compound & symmetry & case & functional & remark & surface energy [J/m2] \\
\hline
(1 0 1) Si$_2$BP surface & I$\bar{4}$2d, #122 & - & r²SCAN & - & 1.81 \\
(1 1 6) Zn$_2$SnP$_2$Te surface & I$\bar{4}$m2, #119 & - & r2SCAN+rVV10 & - & 0.74 \\
spinel MgRh2O4 & Fd-3m & (211) surface & r²SCAN & - & 2.02 \\
(1 1 0) BeGa$_2$SnAs$_4$ surface & I$\bar{4}$2m, #121 & - & r²SCAN & - & 0.78 \\
Cd2InAsS2 & Imm2 & (010) surface & r²SCAN & - & 0.40 \\
Cr2B5 & P-3m1 & (01-11) surface & r²SCAN & - & 2.73 \\
(10$\bar{1}$0) chromium nitride surface & P$\bar{6}$m2, #187 & - & r²SCAN & - & 1.94 \\
(1 1 2) CuAu-ordered In$_{0.5}$Ga$_{0.5}$P surface & P$\bar{4}$m2, #115 & - & r²SCAN & - & 0.77 \\
(1 0 0) Cs$_2$SnTe$_4$ surface & Pnma, #62 & - & r2SCAN+rVV10 & - & 0.27 \\
(0 1 1) Nb$_{19}$Ge$_5$ surface & Pmmm, #47 & - & r²SCAN & - & 2.25 \\
(1 0 $\bar{1}$) Pb$_4$Sn$_2$NbAsO$_{13}$ surface & C2, #5 & - & r²SCAN & perhaps lowered by a distortion & 0.89 \\
(1 0 $\bar{3}$) TiSi$_{39}$C$_{40}$ surface & Pm, #6 & - & r²SCAN & may be polar & 3.44 \\
(1 0 3) ordered Mg$_{0.5}$Hg$_{0.5}$SnAs$_2$ surface & I$\bar{4}$, #82 & - & r2SCAN+rVV10 & - & 0.72 \\
antiperovskite Ca3BiN & Pm-3m & (110) surface & r²SCAN & - & 0.99 \\
BaSr3In5Ga3Ge15 & R3 & (0001) surface & r²SCAN & may be polar & 0.76 \\
(11$\bar{2}$0) HfAlCN surface & P3m1, #156 & - & r²SCAN & - & 2.45 \\
(0 0 1) copper germanium telluride surface & Pnma, #62 & - & r²SCAN & - & 0.29 \\
(1 1 1) fluorite-type AuGa$_2$ surface & - & - & r²SCAN & - & 0.75 \\
(11$\bar{2}$2) yttrium disilicide surface & P6/mmm, #191 & - & r²SCAN & - & 0.66 \\
LiLaMg2 & F-43m & (111) surface & r²SCAN & - & 0.81 \\
Cs2(NO3)I & Pnma & (100) surface & r²SCAN & - & 0.12 \\
(2 0 1) nitrogen trifluoride surface & Pnma, #62 & - & r2SCAN+rVV10 & - & 0.09 \\
(1 1 2) HfIrAs surface & Pnma, #62 & - & r2SCAN+rVV10 & - & 1.59 \\
(0001) CaCu$_2$Al surface & R$\bar{3}$m, #166 & - & r²SCAN & - & 1.06 \\